Calculated properties

crystal & space group & theory & result \\
\hline
Pd$_{8}$Ge$_{2}$Sb & C2/m & r²SCAN & average Bader charge of Pd -0.20 e; average Bader charge of Ge 0.52 e; average Bader charge of Sb 0.59 e \\
Fe$_{9}$Ti$_{7}$O$_{24}$ & P1 & r²SCAN+U & elastic constant C$_{44}$ 79.1 GPa; elastic constant C$_{55}$ 72.5 GPa; elastic constant C$_{66}$ 62.2 GPa; elastic constant C$_{14}$ -14.2 GPa; elastic constant C$_{15}$ -6.5 GPa; elastic constant C$_{16}$ -0.4 GPa \\